First-principles data

| compound | symmetry | method | remark | total energy with respect to the Pmm2 configuration with 57% unlike-atom pairs [meV/atom] |
|---|---|---|---|---|
| V2TiReS8 | Pm | r²SCAN+D3(BJ) | doubtful: a missing or small moment may come from starting with too little spin, or none | 11.49 |